compound	symmetry	functional	remark	energy of mixing from ScInN2 and ScGaN2 in the Pmmn structure [meV/atom]
Sc2InGaN4	Pmm2	PBEsol	doubtful: the cell and its end members may not have kept one structure	32.00